* trigonal SrPb$_{3}$Te$_{2}$I$_{4}$ (space group P$\bar{3}$m1): vdW-DF3-opt2 volume 39.7 Å³ per atom
* rhombohedral Re$_{4}$Tc (space group R$\bar{3}$m): DFT-r2SCAN volume 14.6 Å³ per atom
* LiFe2O3 (space group Immm): DFT-r2SCAN volume 9.1 Å³ per atom
* rhombohedral PtSeS (space group R3m): r²SCAN+rVV10 volume 21.2 Å³ per atom
* monoclinic CdSb$_{8}$As (space group Cm), treated as non-magnetic: r²SCAN+rVV10 volume 28.6 Å³ per atom
* rhombohedral Li$_{2}$Ag$_{2}$Al (space group R$\bar{3}$m): DFT-r2SCAN volume 15.7 Å³ per atom
* orthorhombic Sn$_{2}$SeS (space group Pmn2$_{1}$): HSE06+D3 volume 24.1 Å³ per atom
* NaCrO2 (space group I41/amd): r²SCAN+U+rVV10 volume 9.8 Å³ per atom
* monoclinic GeICl (space group P2$_{1}$/m): DFT-r2SCAN volume 37.1 Å³ per atom
* AgMgAuO4 (space group Imma): DFT-r2SCAN volume 14.0 Å³ per atom
* tetragonal ScTcB$_{2}$ (space group I4$_{1}$md): DFT-r2SCAN volume 10.9 Å³ per atom
* tetragonal CaRe$_{2}$P$_{2}$ (space group I4/mmm): DFT-r2SCAN volume 16.7 Å³ per atom